Task: estimate the HISS result for a (100) slab of YTi₂Co₂ intermetallic (I4/mmm, no. 139) (12.3 Å film).
Answer: near-Fermi-level density of states (DOS, window half-width ≈ 0.2 eV) 0.622 states/eV per atom

Q: What does PET-OMat-S (machine-learned potential) give for a (110) slab of Pb₂SSe (I4₁/amd, no. 141) (8.5 Å film)?
A: The surface energy γ is 0.23 J/m².

Q: What does DFT-LDA give for a molybdenum-for-zinc substitution (Mo_Zn) in zinc-blende ZnTe (1 in 16) (remark: doubtful: it includes the strain energy of another functional's geometry)?
A: The substitution energy is 3.81 eV.

Q: What does v2-sregTM give for Ba₂Pd₆SiAs (R-3m, no. 166)?
A: The near-Fermi-level density of states (DOS, window half-width ≈ 0.2 eV) is 0.423 states/eV per atom.